Calculated properties

compound & space group & theory & remark & formation energy [eV/atom] \\
\hline
KBiPb & Imma, #74 & LAK & doubtful: it includes the strain energy of another functional's geometry & -0.30 \\